When the Zn$_4$Au$_5$Ge (101) surface [P4/mmm] (thickness t = 12.5 Å) is calculated with HSE12s, the electronic DOS in a window of about ±0.2 eV centered on the Fermi energy is 0.224 states/eV per atom.
When a neutral Ga vacancy in BaZn3Ga [I4mm] (25-atom cell) is calculated with r²SCAN, the electronic DOS in a window of about ±0.4 eV centered on the Fermi energy is 0.460 states/eV per atom.
We ran r²SCAN on the $\mathrm{S_{Se}}^{0}$ defect (next to 3 Cd and 1 Pb) in Cd$_3$Pb$_3$S$_4$Se$_2$ [Cm] (36-atom simulation cell, with respect to the elemental phases) and found that its E$_{form}$ is -0.14 eV.
When the Ca$_2$PF (010) surface [Pmmn] (thickness t = 10.6 Å) is calculated with HSE12, the ionisation energy is 2.53 eV.
When PdRhFe [P4/nmm] is calculated with GGA-PBEsol (remark: without LO-TO splitting), the highest optical phonon frequency at Γ is 265 cm⁻¹.
We ran HSE on the $\mathrm{Zn_{Si}}$ defect in IrHf$_2$Si$_2$ [C2/m] (1 of 12 replaced) and found that its substitution energy E$_{sub}$ is 1.15 eV.
We ran EAM (force field) on Au$_8$Pd$_3$ [C2/m] and found that its VRH shear modulus G is 33.06 GPa, its VRH-averaged elastic modulus E is 93.23 GPa, its Poisson's ratio (Hill) is 0.410, its longitudinal sound velocity v$_l$ (polycrystalline) is 3.520 km s⁻¹, its transverse wave speed c$_T$ in a polycrystalline solid is 1.375 km s⁻¹ and its Debye temperature derived from elastic moduli is 182.8 K.
We ran rMS-RPBEl on the Al$_4$CuNi$_2$ (11-20) surface [R-3m] (thickness t = 6.1 Å) and found that its electronic DOS in a window of about ±0.2 eV centered on the Fermi energy is 0.426 states/eV per atom.
We ran GGA-PBEsol on Ni$_4$CoMnMg$_2$N$_2$ [I4/mmm] (remark: not the ground state; doubtful: two programs disagree under PBEsol) and found that its VRH-averaged elastic modulus E is 207.2 GPa, its maximum local spin moment is 2.417 μ_B, its Poisson's ratio (Hill) is 0.304 and its longitudinal sound velocity v$_l$ (polycrystalline) is 6.573 km s⁻¹.
We ran r²SCAN on the $\mathrm{V_{Ge}}^{0}$ defect (next to 3 Ge and 1 Si) in SnGe$_5$Si$_8$ [Cm] (42-atom simulation cell) and found that its maximum atomic displacement in the host lattice is 2.103 Å.
We ran optB86b-vdW on ordered Hf$_{0.25}$Zr$_{0.75}$As$_{0.0625}$P$_{0.9375}$ [I4/mmm] and found that its electronic DOS in a window of about ±0.4 eV centered on the Fermi energy is 0.460 states/eV per atom.
We ran HSE on YInGeS4 [P21] and found that its calculated widest band gap in the vicinity of the Fermi level is 1.993 eV and its calculated energy gap between occupied and unoccupied states is 1.993 eV.
We ran r²SCAN on the ZnHg$_2$Se$_3$ (11-20) surface [P3m1] (thickness t = 6.3 Å) and found that its calculated band gap is 1.29 eV.
When ordered ZnGa$_{1.5}$In$_{1.5}$ [C2/m] is calculated with r²SCAN, the volume is 20.2 Å^3/atom.
When the $\mathrm{Ga_{Ir}}^{0}$ defect (site 1 of 3) in ordered IrGa$_{0.2}$Al$_{0.8}$ [P4/mmm] (40-atom simulation cell, with respect to the elemental phases) is calculated with r²SCAN+D3(BJ)-ATM, the E$_{form}$ is 2.95 eV.
We ran AM05 on the $\mathrm{Al_{Sn}}$ defect in SnMnAg$_2$S$_4$ [I-42m] (1 of 4 replaced) (remark: doubtful: it includes the strain energy of another functional's geometry) and found that its substitution energy E$_{sub}$ is -1.43 eV.